DFT results

formula	space group	lab value	method	result
C18H28N4O8	P-1	-	r2SCAN+rVV10 shifted to the HSE06 gap	n (λ = 589 nm, E at 37° to b) 1.48; index of refraction at 589 nm for light polarized 38° from the c-axis 1.67; refractive index at 589 nm for light polarized at 47° to a 1.70
SrLa2RhO6	P21/c	-	r2SCAN shifted to the HSE06 gap	refractive index n at 589 nm for polarisation normal to (100) 2.35; c-axis refractive index at 589 nm 2.11; index of refraction along b at a wavelength of 589 nm 2.65
LiOH·H2O	C2/m	refractive index = 1.46 (monoclinic, at 589 nm, least principal value, 298 K)	r2SCAN+rVV10 shifted to the HSE06 gap	index of refraction at 589 nm for light polarized 25° from the c-axis 1.46; index of refraction along b at a wavelength of 589 nm 1.49; refractive index at 589 nm for light polarized at 44° to a 1.53
HoCoB5O10	P21/c	-	r2SCAN+U shifted to the HSE06 gap	refractive index at 589 nm for light polarized at 13° to a 1.74; index of refraction along b at a wavelength of 589 nm 1.77; index of refraction at 589 nm for light polarized 53° from the c-axis 1.78